DFT (r2SCAN) run on tetragonal intermetallic WPd12Al3 [P4/mmm, #123] finished: mean interband ε″ (800–2500 nm) = 46
r2SCAN+U run on Co3W(PO4)6 [P1] finished: mean Bader atomic volume of cobalt = 7.2 Å3, mean Bader atomic volume of tungsten = 8.4 Å3, mean Bader atomic volume of phosphorus = 2.8 Å3, mean Bader atomic volume of oxygen = 15.9 Å3
r2SCAN+rVV10 run on trigonal CsNpSeS [P-3m1, #164] finished: per-atom electron population of the occupied Cs(5p) states = 6.0, normalized first moment of the occupied Cs 5p projected density of states about the VBM = -9.94 eV, per-atom electron population of the occupied Np(6d) states = 1.9, per-atom electron population of the occupied Np(5f) states = 4.2, normalized first moment of the occupied Np 5f projected density of states about the VBM = -1.03 eV, per-atom electron population of the occupied Se(4p) states = 4.7
DFT (r2SCAN) run on tetragonal barium tungsten phosphide (BaW2P2) [I4/mmm, #139] finished: N_5d(EF) of Ba in states/(eV·Ba atom) = 0.31, N_5d(EF) of W in states/(eV·W atom) = 0.73, N_3p(EF) of P in states/(eV·P atom) = 0.088
r2SCAN+rVV10 run on α-beryllium bromide finished: shear modulus μ = 7.4 GPa, E = 18.5 GPa, Poisson's ratio (μ) = 0.25, crystallographic density Dx = 3.57 g/cc, inverse volume compressibility = 10.8 GPa, universal anisotropy factor AU = 2.6 [measured: density 3.5 g/cm³ (298 K)]
DFT (r2SCAN) run on hexagonal intermetallic BaIr2In9 [P6/mmm, #191] finished: mean Bader atomic volume of barium = 31.6 Å3, mean Bader atomic volume of iridium = 23.5 Å3, mean Bader atomic volume of indium = 24.4 Å3
DFT (r2SCAN) run on orthorhombic intermetallic V4Mn3Fe [Pmmm, #47] finished: computed electronic band gap = 0.00 eV
DFT (r2SCAN) run on triclinic calcium lanthanum neptunium nitride (Ca2La3NpN6) [P-1, #2] finished: nearest-neighbour bond length d(Np–N) = 2.10 angstrom, nearest-neighbour bond length d(La–N) = 2.45 angstrom, nearest-neighbour bond length d(Ca–N) = 2.59 angstrom
DFT (r2SCAN) run on Ca2Rh2As [C2/c] finished: E_form = -0.81 eV/atom
r2SCAN+rVV10 run on Ba3AgNbS6 [R-3c] finished: nearest-neighbour bond length d(Nb–S) = 2.48 angstrom, nearest-neighbour bond length d(Ag–S) = 2.81 angstrom, nearest-neighbour bond length d(Ba–S) = 3.15 angstrom
DFT (r2SCAN) run on Sr2LaMg2In2 [R-3m] finished: saturation magnetization = 0.024 T, Fermi-level spin polarization = -21 %
hybrid DFT (HSE06) run on orthorhombic gadolinium gold oxide (Gd4Au2O9) [Pbcn, #60] finished: computed electronic band gap = 3.76 eV
r2SCAN+rVV10 run on C7H14ClN10O6Sm [P-1] finished: nearest-neighbour bond length d(O–H) = 0.98 angstrom, nearest-neighbour bond length d(N–H) = 1.02 angstrom, nearest-neighbour bond length d(C–H) = 1.09 angstrom, nearest-neighbour bond length d(C–O) = 1.25 angstrom, minimum N–N interatomic distance = 1.28 angstrom, nearest-neighbour bond length d(C–N) = 1.33 angstrom
r2SCAN + spin-orbit coupling run on tetragonal lanthanum oxyhydride [P4/nmm, #129] finished: r2SCAN-calculated gap including spin-orbit effects = 2.77 eV
r2SCAN+rVV10 run on Cs3PrTb2S6 [C2/m] (remark: 4f levels left out) finished: E_above_hull = 6 meV/atom, crystallographic density Dx = 4.89 g/cc
DFT (r2SCAN) run on triclinic nickel rhodium selenide (NiRhSe6) [P-1, #2] finished: cell volume per atom = 23.0 Å³ per atom